Formula & Symmetry & Theory & Remark & Mixing enthalpy with respect to Cm LaScTa$_{2}$O$_{8}$ and Cm LaScNb$_{2}$O$_{8}$ [meV atom⁻¹] \\
\hline
LaScTaNbO$_{8}$ & Cm & RPBE & doubtful: it includes the strain energy of another functional's geometry & 1.469 \\